First-principles data

| crystal | system | theory | remark | result |
|---|---|---|---|---|
| 4H-silicon carbide | carbon–silicon divacancy (Vac_{C}–Vac_{Si}), in its lowest form at each charge | HSE | the spin is unsure; not checked against measurements | V_rel (q = +1, E_F = VBM) 0.5 Å^3; ΔV_rel (q = +1, E_F = E_C) 0.8 Å^3; ∂E^f/∂ε_biax, (001) plane, tensile ε > 0, q = +1, E_F = VBM 42 meV/%; dE_f/dε for uniaxial stress ∥ [100] (ε > 0 in tension, q = +1, E_F = E_VBM, min. over orientations) -3 meV/%; maximum strain derivative of the defect formation energy over orientations, uniaxial tension along [100], charge state +1, Fermi level at the VBM 26 meV/% |
| silicon (Si) | Au–Mn complex (Au_{Si}–Mn_{i}), in its lowest form at each charge | DD-r2SCAN | - | V_rel (q = -1, E_F = VBM) 11.7 Å^3; ΔV_rel (q = -1, E_F = E_C) 14.5 Å^3; ∂E^f/∂ε_biax, (001) plane, tensile ε > 0, q = -1, E_F = VBM -92 meV/%; dE_f/dε for uniaxial stress ∥ [110] (ε > 0 in tension, q = -1, E_F = E_VBM, min. over orientations) -48 meV/%; maximum strain derivative of the defect formation energy over orientations, uniaxial tension along [110], charge state -1, Fermi level at the VBM -37 meV/% |